DFT results

[HSE06 hybrid DFT] melilite-type Na2ZnV2O7(1 0 1) surface, terminated by O (out of 3 O) over Na, 2 O (out of 3 O) and V, from the bulk band edges: ionisation energy = 8.1 eV
[r2SCAN meta-GGA] monoclinic CsVO2(SeO3) [P2_1, no. 4], (1 0 0) surface, terminated by Cs over O, O, a half layer of O, V and Se, from the bulk band edges: ionisation energy = 6.9 eV
[r2SCAN meta-GGA] argyrodite Ag7PS6(1 1 0) surface, terminated by AgS2 over 2 Ag, from the bulk band edges: ionisation energy = 5.6 eV
[HSE06 hybrid DFT] rhombohedral RbTbS2(10-11) surface [R-3m, no. 166], terminated by a half layer of Rb over S, from the bulk band edges (remark: 4f levels left out): ionisation energy = 4.9 eV